Simulation summary

With r2SCAN+rVV10, we obtain for ordered ZrPtSe3.5Te0.5 in P3m1, no. 156 a N(E) within ~0.4 eV of E_F of 0.186 states/eV per atom. With DFT-r2SCAN, we obtain for FrLuSe2 in R-3m, no. 166 (-0.8% (10-10) biaxial strain) (remark: without LO-TO splitting) a highest phonon wavenumber at q = 0 (without LO–TO splitting) of 171 cm⁻¹. With rVV10, we obtain for Ti3STe5 in P3m1, no. 156 a softest optical mode frequency at q = 0 (negative if unstable) of 20.56 cm⁻¹. Calculations on HfTi3O8 in P2/m with DFT-HSE06 yield a calculated band gap of 3.56 eV. Calculations on La5YMo2O12 in P1, no. 1 with PBEsol+DMFT (remark: not the ground state) yield a largest screened d-shell local moment in the paramagnetic phase of 2.791 μB and a largest equal-time local magnetic moment of any d shell of 2.957 μB. Calculations on FeIn in Pm-3m with SCAN yield a N(E) within ~0.2 eV of E_F of 0.988 states/eV per atom, a mean Fermi velocity ⟨v_F⟩ of 3.580 10⁵ m/s, a degree of spin polarisation around E_F of -80.17 % and a largest local spin magnetic moment μ_spin of 2.617 μB. With DFT-PBEsol, we obtain for BeHgZn2Te4 in I-4 a Θ_D (elastic) of 212.0 K. Calculations on Mg2SnSiN4 in I-42m (-4.5% uniaxial strain along [100]) with DFT-PBEsol yield a softest optical mode frequency at q = 0 (negative if unstable) of 192.5 cm⁻¹, an ε_∞ (isotropic average) of 5.418 and a polarization-averaged long-wavelength refractive index of 2.328. With DFT-PBEsol, we obtain for MgTiGa2 in P4/mmm a Θ_D (elastic) of 453.4 K. Calculations on MgCu2-type BaPt2 with DFT (LDA) yield a formation energy per atom of -0.82 eV/atom. With DFT-r2SCAN, we obtain for LaInSe3 in Pnma, no. 62 (in the LaLuSe3 lattice) a calculated band gap of 1.31 eV. With DFT-r2SCAN, we obtain for Cs2NaAlF6 in Fm-3m a formation energy per atom of -3.43 eV/atom.